Compound; Case; Functional; Remark; Result
short-circuited Pd(001)/PbTiO3(001)/Pd(001) capacitor with a tetragonal P4mm film; 16 cation planes thick, ending in TiO2 below and PbO above, fcc Pd strained to fit the film, abrupt single-domain model, polarized toward the top interface, planes counted from the interface that the polarization points away from; r2SCAN+rVV10; not checked against measurements; "out-of-plane polar cation–anion displacement in cation layer 7 0.31 angstrom; out-of-plane polar cation–anion displacement in cation layer 8 0.42 angstrom; out-of-plane polar cation–anion displacement in cation layer 9 0.31 angstrom; out-of-plane polar cation–anion displacement in cation layer 10 0.42 angstrom; out-of-plane polar cation–anion displacement in cation layer 11 0.31 angstrom; out-of-plane polar cation–anion displacement in cation layer 12 0.42 angstrom"
short-circuited Pt(001)/PbTiO3(001)/Pt(001) capacitor with a tetragonal P4mm film; 17 cation planes thick, ending in TiO2, at -3% biaxial strain, fcc Pt strained to fit the film, abrupt single-domain model, planes counted from the interface that the polarization points away from; r2SCAN+rVV10; not checked against measurements; "out-of-plane polar cation–anion displacement in cation layer 7 0.50 angstrom; out-of-plane polar cation–anion displacement in cation layer 8 0.74 angstrom; out-of-plane polar cation–anion displacement in cation layer 9 0.51 angstrom; out-of-plane polar cation–anion displacement in cation layer 10 0.73 angstrom; out-of-plane polar cation–anion displacement in cation layer 11 0.50 angstrom; out-of-plane polar cation–anion displacement in cation layer 12 0.73 angstrom"
a shorted capacitor of wurtzite AlN (0001) between Au(111) electrodes; 8 cation planes thick, fcc Au strained to fit the film, abrupt single-domain model, planes counted from the interface that the polarization points away from; r2SCAN+rVV10; "not checked against measurements; the electrode is strained by up to 6.6%"; "out-of-plane polar cation–anion displacement in cation layer 7 0.57 angstrom; out-of-plane polar cation–anion displacement in cation layer 8 0.62 angstrom"
short-circuited MIM structure (insulator: wurtzite AlN(0001), electrodes: IrAl(110)); 8 cation planes thick, CsCl-type IrAl strained to fit the film, abrupt single-domain model, planes counted from the interface that the polarization points away from; r2SCAN+rVV10; "not checked against measurements; the electrode is strained by up to 5.8%"; "out-of-plane polar cation–anion displacement in cation layer 7 0.59 angstrom; out-of-plane polar cation–anion displacement in cation layer 8 0.62 angstrom"
a shorted capacitor of tetragonal (P4mm) BaTiO3 (001) between VN(001) electrodes; 17 cation planes thick, ending in BaO, rock-salt VN strained to fit the film, abrupt single-domain model, planes counted from the interface that the polarization points away from; r2SCAN+rVV10; not checked against measurements; "out-of-plane polar cation–anion displacement in cation layer 7 0.15 angstrom; out-of-plane polar cation–anion displacement in cation layer 8 0.16 angstrom; out-of-plane polar cation–anion displacement in cation layer 9 0.15 angstrom; out-of-plane polar cation–anion displacement in cation layer 10 0.16 angstrom; out-of-plane polar cation–anion displacement in cation layer 11 0.14 angstrom; out-of-plane polar cation–anion displacement in cation layer 12 0.15 angstrom"
wurtzite-type Al0.67Sc0.33N(0001) capacitor with Ti-terminated TiN(111) electrodes at zero bias; 12 cation planes thick, ordered alloy with zigzag chains of the rarer cation, rock-salt TiN strained to fit the film, abrupt single-domain model, planes counted from the interface that the polarization points away from; r2SCAN+rVV10; "not checked against measurements; the electrode is strained by up to 5.6%"; "out-of-plane polar cation–anion displacement in cation layer 7 0.53 angstrom; out-of-plane polar cation–anion displacement in cation layer 8 0.53 angstrom; out-of-plane polar cation–anion displacement in cation layer 9 0.53 angstrom; out-of-plane polar cation–anion displacement in cation layer 10 0.53 angstrom; out-of-plane polar cation–anion displacement in cation layer 11 0.52 angstrom; out-of-plane polar cation–anion displacement in cation layer 12 0.55 angstrom"
wurtzite-type AlN(0001) capacitor with C-terminated TiC(111) electrodes at zero bias; 8 cation planes thick, rock-salt TiC strained to fit the film, abrupt single-domain model, planes counted from the interface that the polarization points away from; r2SCAN+rVV10; not checked against measurements; "out-of-plane polar cation–anion displacement in cation layer 7 0.63 angstrom; out-of-plane polar cation–anion displacement in cation layer 8 0.63 angstrom"
short-circuited Cu(001)/PbTiO3(001)/Cu(001) capacitor with a tetragonal P4mm film; 17 cation planes thick, ending in PbO, fcc Cu strained to fit the film, abrupt single-domain model, planes counted from the interface that the polarization points away from; r2SCAN+rVV10; "not checked against measurements; the electrode is strained by up to 8.7%"; "out-of-plane polar cation–anion displacement in cation layer 7 0.37 angstrom; out-of-plane polar cation–anion displacement in cation layer 8 0.28 angstrom; out-of-plane polar cation–anion displacement in cation layer 9 0.37 angstrom; out-of-plane polar cation–anion displacement in cation layer 10 0.28 angstrom; out-of-plane polar cation–anion displacement in cation layer 11 0.37 angstrom; out-of-plane polar cation–anion displacement in cation layer 12 0.28 angstrom"
short-circuited Pt(001)/BaTiO3(001)/Pt(001) capacitor with a tetragonal P4mm film; 17 cation planes thick, ending in BaO, at -3% biaxial strain, fcc Pt strained to fit the film, single domain, planes counted from the interface that the polarization points away from; r2SCAN+rVV10; "not checked against measurements; an interface reacted"; "out-of-plane polar cation–anion displacement in cation layer 7 0.26 angstrom; out-of-plane polar cation–anion displacement in cation layer 8 0.25 angstrom; out-of-plane polar cation–anion displacement in cation layer 9 0.26 angstrom; out-of-plane polar cation–anion displacement in cation layer 10 0.25 angstrom; out-of-plane polar cation–anion displacement in cation layer 11 0.27 angstrom; out-of-plane polar cation–anion displacement in cation layer 12 0.25 angstrom"
a shorted capacitor of tetragonal (P4mm) KNbO3 (001) between NiO2-ended LaNiO3(001) electrodes; 17 cation planes thick, ending in KO, cubic perovskite LaNiO3 strained to fit the film, abrupt single-domain model, planes counted from the interface that the polarization points away from; r2SCAN+rVV10; not checked against measurements; "out-of-plane polar cation–anion displacement in cation layer 7 0.07 angstrom; out-of-plane polar cation–anion displacement in cation layer 8 0.12 angstrom; out-of-plane polar cation–anion displacement in cation layer 9 0.07 angstrom; out-of-plane polar cation–anion displacement in cation layer 10 0.12 angstrom; out-of-plane polar cation–anion displacement in cation layer 11 0.07 angstrom; out-of-plane polar cation–anion displacement in cation layer 12 0.12 angstrom"
short-circuited Mo(110)/wurtzite AlN(0001)/Mo(110) capacitor; 10 cation planes thick, bcc Mo strained to fit the film, abrupt single-domain model, planes counted from the interface that the polarization points away from; r2SCAN+rVV10; not checked against measurements; "out-of-plane polar cation–anion displacement in cation layer 7 0.60 angstrom; out-of-plane polar cation–anion displacement in cation layer 8 0.59 angstrom; out-of-plane polar cation–anion displacement in cation layer 9 0.60 angstrom; out-of-plane polar cation–anion displacement in cation layer 10 0.63 angstrom"
wurtzite-type Zn0.67Mg0.33O(0001) capacitor with Ta-terminated TaN(111) electrodes at zero bias; 8 cation planes thick, ordered alloy with zigzag chains of the rarer cation, rock-salt TaN strained to fit the film, single domain, planes counted from the interface that the polarization points away from; r2SCAN+rVV10; "not checked against measurements; an interface reacted"; "out-of-plane polar cation–anion displacement in cation layer 7 0.65 angstrom; out-of-plane polar cation–anion displacement in cation layer 8 -1.05 angstrom"
a shorted capacitor of wurtzite AlN (0001) between Pt(110) electrodes; 8 cation planes thick, fcc Pt strained to fit the film, abrupt single-domain model, planes counted from the interface that the polarization points away from; r2SCAN+rVV10; "not checked against measurements; an electrode reconstructed"; "out-of-plane polar cation–anion displacement in cation layer 7 0.59 angstrom; out-of-plane polar cation–anion displacement in cation layer 8 0.61 angstrom"
short-circuited Ag(001)/PbZr0.5Ti0.5O3(001)/Ag(001) capacitor with a tetragonal P4mm film; 17 cation planes thick, ending in (Zr,Ti)O2, ordered alloy, fcc Ag strained to fit the film, abrupt single-domain model, planes counted from the interface that the polarization points away from; r2SCAN+rVV10; not checked against measurements; "out-of-plane polar cation–anion displacement in cation layer 7 0.30 angstrom; out-of-plane polar cation–anion displacement in cation layer 8 0.40 angstrom; out-of-plane polar cation–anion displacement in cation layer 9 0.30 angstrom; out-of-plane polar cation–anion displacement in cation layer 10 0.40 angstrom; out-of-plane polar cation–anion displacement in cation layer 11 0.30 angstrom; out-of-plane polar cation–anion displacement in cation layer 12 0.40 angstrom"
SrRuO3/t-PbZr0.5Ti0.5O3 (P4mm)/SrRuO3 (001) junction with RuO2-terminated electrodes at zero bias (short circuit); 17 cation planes thick, ending in PbO, ordered alloy, cubic perovskite SrRuO3 strained to fit the film, abrupt single-domain model, planes counted from the interface that the polarization points away from; r2SCAN+rVV10; not checked against measurements; "out-of-plane polar cation–anion displacement in cation layer 7 0.43 angstrom; out-of-plane polar cation–anion displacement in cation layer 8 0.32 angstrom; out-of-plane polar cation–anion displacement in cation layer 9 0.42 angstrom; out-of-plane polar cation–anion displacement in cation layer 10 0.32 angstrom; out-of-plane polar cation–anion displacement in cation layer 11 0.42 angstrom; out-of-plane polar cation–anion displacement in cation layer 12 0.32 angstrom"
capacitor stack at 0 V (film: wurtzite Al0.75Sc0.25N (0001), both electrodes: B-terminated ZrB2 (0001)); 8 cation planes thick, ordered alloy with zigzag chains of the rarer cation, AlB2-type ZrB2 strained to fit the film, abrupt single-domain model, planes counted from the interface that the polarization points away from; r2SCAN+rVV10; not checked against measurements; "out-of-plane polar cation–anion displacement in cation layer 7 0.57 angstrom; out-of-plane polar cation–anion displacement in cation layer 8 0.59 angstrom"